Calculated properties

Calculations on the lithium–vacancy complex (Li_Ga–V_O) in beta-Ga2O3 (-2 charge state, on the oxygen site coordinated by 3 Ga at 1.84 to 1.94 Å and the gallium site coordinated by 6 O at 1.94 to 2.07 Å) with r²SCAN (remark: such values missed their lab check) yield an initial-state E_B(defective) − E_B(pristine) for O 1s, averaged over 2 atoms 2.3 Å from the defect center of -1.56 eV, an initial-state E_B(defective) − E_B(pristine) for O 1s, averaged over 2 atoms 2.4 Å from the defect center of -1.29 eV, an oxygen 1s initial-state core-level shift (CLS) in binding energy with respect to the pristine crystal, for the one atom with the lower value among 2 inequivalent types 3.0 Å from the center of the defect of -1.37 eV, an initial-state O 1s core-level shift (CLS, binding-energy scale) from pristine bulk for one atom in the shell 3.0 Å from the defect center, higher in value of the shell's 2 site classes of -0.49 eV, an initial-state E_B(defective) − E_B(pristine) for O 1s, averaged over 2 atoms 3.1 Å from the defect center of -0.70 eV and an initial-state E_B(defective) − E_B(pristine) for O 1s, averaged over 2 atoms 3.7 Å from the defect center of -0.80 eV.
With r²SCAN, we obtain for the magnesium–niobium complex (Mg_Hf–Nb_Hf) in m-HfO2 (in the q = -1 charge state) (remark: such values missed their lab check) a ΔE_B(O 1s) w.r.t. perfect bulk (initial-state approx., 1 atom, 1.2 Å from defect center) of -0.14 eV, a ΔE_B(O 1s) w.r.t. perfect bulk (initial-state approx., 1 atom, 1.3 Å from defect center) of 0.21 eV, a ΔE_B(O 1s) w.r.t. perfect bulk (initial-state approx., 1 atom, 2.4 Å from defect center) of 0.45 eV, a ΔE_B(O 1s) w.r.t. perfect bulk (initial-state approx., 1 atom, 2.5 Å from defect center) of -0.79 eV, an oxygen 1s initial-state core-level shift (CLS) in binding energy with respect to the pristine crystal, for the one atom with the lower value among 2 inequivalent types 2.7 Å from the center of the defect of -0.49 eV and an initial-state O 1s core-level shift (CLS, binding-energy scale) from pristine bulk for one atom in the shell 2.7 Å from the defect center, higher in value of the shell's 2 site classes of -0.16 eV.